Simulation summary

compound, case, functional, remark, transition-state energy referenced to the vapour-phase reactant [eV]
reaction Ru(CH2CHCH2)2(cod)* → Ru(CH2CHCH2)(CH2CCH2)(cod)* + H* on Ru(0001) precovered with 1.9 CH2CHCH2 per nm², "1.59 nm² cell, cod: 1,5-cyclooctadiene", optB88-vdW//rev-vdW-DF2, the same calculation in rev-vdW-DF2 missed its lab check on clean surfaces' barriers; any barrier to entering the layer is left out, -0.53